DFT results

Calculations on Cm(SO₄)(OH) (space group P2₁/c, #14) with r2SCAN yield a calculated min. direct gap of 4.64 eV.